Computed values

Nb6Co16Ge7 (Fm-3m) by r2SCAN+DMFT at 600 K with a fixed double counting (remark: with mostly assumed scattering) => paramagnetic DMFT electronic thermal conductivity at 600 K 8.4 W m⁻¹ K⁻¹
ordered ZnTe0.875Se0.125 (F-43m, no. 216) by r2SCAN+rVV10 => formation energy from the elements -0.56 eV per atom
Gd2Si2O7 (P21/c) by r2SCAN => TDDFT absorption depth at 30.4 nm 14.1 nm, TDDFT absorption depth at 58.4 nm 6.9 nm, reflectivity at 30.4 nm (TDDFT) 2.14 %, reflectivity at 58.4 nm (TDDFT) 11.3 %
Sr2Al6O11 (Pnnm, no. 58), temperature: 300 by Boltzmann equation in PET-MAD, on a structure that the potential relaxed and DFT didn't => mean LTC at room temperature (phonon Boltzmann equation, machine-learned force field) 3.00 W m⁻¹ K⁻¹, κL along the highest-κL direction (BTE, MLIP, 300 K) 3.50 W m⁻¹ K⁻¹, lowest principal lattice thermal conductivity (LTC) at room temperature from a phonon BTE calculation with a machine learning potential (MLP) 2.40 W m⁻¹ K⁻¹, ratio of κL along the most conductive direction to that along the least conductive at room temperature (Boltzmann transport, ML interatomic potential) 1.46, direction-averaged LTC in the isotopically pure limit at room temperature (MLP-based phonon BTE) 3.01 W m⁻¹ K⁻¹, average fractional linewidth Γ/ω at room temperature from the phonon BTE with an ML potential 1.85 %
(11-20)-oriented TlGe3SbTe5 surface (R3m, no. 160) by r2SCAN+rVV10 => surface formation energy 0.44 J m-2
Cu2ZnIn2S5 (C2221, no. 20), temperature: 300 by Boltzmann equation in r2SCAN => orientationally averaged κ_lat at room temperature from r2SCAN 7.4 W m⁻¹ K⁻¹, lattice thermal conductivity along the least conductive direction at room temperature (BTE, r2SCAN) 6.90 W m⁻¹ K⁻¹, ratio of κL in the most conductive direction to that in the least conductive at room temperature (Boltzmann transport, r²SCAN) 1.12, mean phonon Γ/ω at room temperature (r2SCAN BTE) 1.94 %, ratio of coherence conductivity κc to total lattice thermal conductivity κL at room temperature (BTE with the r2SCAN functional) 2.94 %
Fe3GeTe2 (P63/mmc) by r2SCAN => calculated density 6.77 g/cc, ΔE vs. competing phases 33 meV/atom, cohesive energy (E_coh) 3.81 eV per atom, DOS(EF) 0.42 per eV per atom [lab value: density = 7.3 g/cm³ (hexagonal, calculated from X-ray cell)]
Sm2Pt2O7 (Fd-3m, no. 227) by Boltzmann equation in r2SCAN => ratio of coherence conductivity κc to total lattice thermal conductivity κL at room temperature (BTE with the r2SCAN functional) 2.47 %, ratio of κL in the most conductive direction to that in the least conductive at room temperature (Boltzmann transport, r²SCAN) 1.00, lattice thermal conductivity along the least conductive direction at room temperature (BTE, r2SCAN) 16.30 W m⁻¹ K⁻¹, mean relative phonon linewidth at room temperature (r2SCAN) 1.4 %, orientationally averaged κ_lat at room temperature from r2SCAN 16.3 W m⁻¹ K⁻¹
Mg2Si (Fm-3m) by r2SCAN+rVV10 with the gap of HSE06, with independent particles => Im(ñ) of the film at 365 nm 5.03, thin-film refractive index (n) at λ = 365 nm 4.16
Mn3Ni7Ge2 (I4/mmm), (001) surface by r2SCAN => surface formation energy 1.87 J m-2
(0 2 1)-oriented Ta3NbB surface (Cmcm, no. 63) by r2SCAN+rVV10 => surface formation energy 3.30 J m-2
Mn3As (Cmcm, no. 63) by r2SCAN+DMFT at 600 K with a fixed double counting => relative resistivity variation (assumed scattering rate 1/τ → 0.1/τ) 0.00 %, DMFT power factor in the paramagnetic state at 600 K 0.3 μW/(cm K²), paramagnetic DMFT electronic thermal conductivity at 600 K 6.1 W m⁻¹ K⁻¹